Calculated properties

Crystal  System  Method  Remark  ΔEB(Zn 2p) with respect to the pristine-film Zn average [eV]
amorphous Ga-Zn oxide (Ga:Zn = 1:2)  Zn atom (neighbours O at 1.92, 1.94, 1.97 and 2.17 Å; nearest metal Ga at 2.91 Å; 2.41 Å from the defect) at interstitial H (charge +1; as a hydroxyl; nearest metals Zn at 2.3 Å, Zn at 2.4 Å, Ga at 2.5 Å, Zn at 2.5 Å and Zn at 2.6 Å)  r²SCAN ΔSCF  not checked against measurements; a learned potential made the glass; without the cell's charged background, about 0.2 eV higher per unit of positive charge  0.68
reduced-density amorphous InGaZnO4 (ρ = 5.24 g cm⁻³)  Zn atom (with a share of the trapped electrons; neighbours O at 1.92, 1.94 and 2.02 Å; nearest metal In at 2.64 Å; 1.94 Å from the defect) at an O vacancy holding one H (charge -1; as H on metal; the missing O was bonded to 1 In, 1 Ga and 1 Zn; nearest metals In at 1.5 Å, Ga at 1.7 Å, Zn at 1.9 Å, Zn at 3.4 Å and Zn at 3.4 Å)  r²SCAN ΔSCF  not checked against measurements; a learned potential made the glass; metals trap two of the electrons, and in HSE06 such forms are almost never as stable as charge +1; without the cell's charged background, about 0.2 eV higher per unit of positive charge  -0.20